Computed values

Pt2Au2CdGe [P-6m2], at 3 GPa / PBE / volume: 17.0 Å³/atom
PtSnS2Se2, nanosheet, +2.4% equibiaxial in-plane strain / PBE / hole mass (harmonic mean over directions): 0.441 m_e / energy relative to the unstrained cell: 12.00 meV/atom / mean in-plane stress, positive in tension: 2.012 N/m
ZnCdO2 [P-4m2] / MACE-MPA-0 (machine-learned potential) / formation energy: -1.33 eV/atom
Ni3Pt2Co4Fe5 [P4mm] / SevenNet-l3i5 (machine-learned potential) (remark: doubtful: it relaxed to a cell whose proportions differ from the given one's by over 8%) / elastic constant C44: 134.9 GPa
Na2Rb3Br5 [I4/mmm] / PET-MAD-S 1.6 (machine-learned potential) (remark: without LO-TO splitting) / highest zone-center phonon: 157 cm-1
SiTe2, nanosheet / LDA / mean distance to the nearest neighbour: 2.682 Å / height between the outermost atoms: 3.217 Å / lattice constant a: 3.716 Å / mean distance from the Si site to its 6 nearest neighbours: 2.682 Å
WAlN2 [P-3m1] / PBE (remark: doubtful: it includes the strain energy of another functional's geometry) / formation energy: -0.57 eV/atom
MoS2, nanosheet, uniaxial strain of +2% parallel to the shortest primitive vector, no Poisson relaxation / REBO (force field) (remark: without LO-TO splitting) / highest zone-center phonon: 500 cm-1
Ta3WC4 [Pm-3m] / r2SCAN+D3(BJ)+SOC / bulk modulus: 357 GPa
Al2InAsSb2 [I-4m2] / r2SCAN (remark: doubtful: it includes the strain energy of another functional's geometry) / formation energy: -0.33 eV/atom
PbSnSeTe [P4/mmm], -1.5% uniaxial strain parallel to [001] / PET-OMAD-S (machine-learned potential) / volume: 29.7 Å³/atom
GeBiSbTe4 [R3m], -1.5% biaxial strain in the (0001) plane, other dimensions held / LDA / energy relative to the unstrained cell: 4.850 meV/atom / mean in-plane stress, positive in tension: -1.770 GPa
Li6BSi2 [P-62m] / PET-OMat-S (machine-learned potential) / bulk modulus: 50 GPa
Sc2TeSe [R-3m] / r2SCAN / density of states within about 0.2 eV of the Fermi level: 0.531 states/eV per atom
CaRb2H2Cl2 [P4/mmm], lattice parameters set to K2CaH2Cl2 values / LDA (remark: doubtful) / hole mass (harmonic mean over directions): 1.671 m_e
Nb3HfN4 [P-6m2], (10-10) in-plane biaxial strain of -2.25%, no out-of-plane cell relaxation / PBEsol (remark: doubtful) / energy relative to the unstrained cell: 29.17 meV/atom